| Compound | Symmetry | System | Functional | Remark | Result | measured |
|---|---|---|---|---|---|---|
| orthorhombic ordered Hf0.5Ti0.5Si2(010) slab | Amm2, #38 | 5.4 Å thick layer | SevenNet-l3i5 (machine-learned potential) | - | E_surf 2.02 J/m2 | - |
| trigonal ordered Sn0.25Ge0.625Si0.125 | P3m1, #156 | In substituting for Sn (next to 3 Ge and 1 Si), 1 in every 8 substituted | r²SCAN | doubtful: it includes the strain energy of another functional's geometry | substitution energy E_sub 0.19 eV | - |
| La3Pt3InGa2 | Amm2 | - | PET-MAD-S 1.6 (machine-learned potential) | - | formation energy from the elements -1.10 eV atom⁻¹ | - |
| trigonal Sn2Pt2S7Se | P3m1, #156 | neutral S self-interstitial, pure-element reservoirs, 36-atom supercell | PET-OMat-S+D3(BJ) (machine-learned potential) | - | formation enthalpy 1.02 eV | - |
| tetragonal Ga2AlPAs2(100) slab | I-4m2, #119 | 4.0 Å thick layer | PBEsol | - | IP 5.44 eV | - |
| ceria (CeO2) | Fm-3m, #225 | - | PBE | - | lattice parameter along the a axis 5.470 Å; mass density 6.984 g/cm³; mean nearest-neighbour (NN) spacing 2.369 Å; minimum atomic pair distance r_min 2.369 Å | a = 5.41 Å (fluorite, X-ray diffraction), density = 7.3 g/cm³ (approximate) |
| trigonal W2MoN3 | P3m1, #156 | In substituting for Mo (site 2 of 2), 1 in every 8 substituted | r²SCAN | - | substitution energy E_sub 2.33 eV | - |
| Sn2Ge2Se5S3 | - | ultrathin sheet | PBEsol | doubtful | E_vac − E_CBM 5.65 eV | - |
| hexagonal MnZn3 | P6_3/mmc, #194 | - | vdW-DF | - | mean density of states in a window of roughly ±0.2 eV centred on E_F 0.448 states/eV per atom; electron spin polarization in an energy window around E_F -28.03 %; largest single-site spin moment (m_max) 3.347 μB | MnZn3 (α): ordered moment = 2.5 μB (for Mn, neutron diffraction) |
| hexagonal SbNbS4 | P-6m2, #187 | - | PBE+D3(BJ) | - | formation energy from the elements -0.55 eV atom⁻¹ | - |
| InGa3AlAs5 | Cm | (010) surface, 4.1 Å film | PBE | - | IP 5.30 eV | - |
| monoclinic In2HfSiO7 | Cm, #8 | - | PBEsol | - | mass density 6.120 g/cm³; mean nearest-neighbour (NN) spacing 1.832 Å; lattice parameter along the a axis 6.598 Å; length of lattice vector b 8.814 Å; lattice constant c 5.211 Å; lattice parameter β (conventional cell) 101.0 degrees | - |